Simulation summary

AgAl₂LiS₄ (I4̄, no. 82) by DFT-LDA → electron effective mass 0.30 m_0
Cd₂GeSe₄ (I4̄2m, no. 121) by mTASK → electron effective mass 0.29 m_0